When La on the In site in zinc-blende indium phosphide (neutral) is calculated with DFT (PBEsol) (remark: from a small supercell, whose images affect the defect strongly), the La-P bond length (4 nearest P atoms) is 2.78 Å and the La–P bond-stretching stiffness for each of the 4 P atoms closest to La is 5.9 eV/Å².
We ran DFT (PBEsol) on La on the B site in zinc-blende boron phosphide [F-43m, no. 216] (neutral, La relaxed off the site) (remark: from a small supercell, whose images affect the defect strongly) and found that its lanthanum–phosphorus separation (2 closest P atoms neighbouring La or its initial position) is 2.57 Å, its d(La–P) for the 3rd closest P neighboring La or its starting site is 2.58 Å, its lanthanum–boron separation (2 closest B atoms neighbouring La or its initial position) is 2.69 Å and its lanthanum–phosphorus separation for the 4th closest P in the combined coordination environment of La and its unrelaxed site is 2.75 Å.